OFR2 gives a Pb_Ag center (next to 8 Ag, 2 Al and 2 In) in AlInAg6 (P4/mmm) (1/24 substitution) a density of states within about 0.4 eV of the Fermi level of 0.294 states/eV per atom.
mBEEF gives MoTa7 (Im-3m) a density of states within about 0.4 eV of the Fermi level of 1.230 states/eV per atom.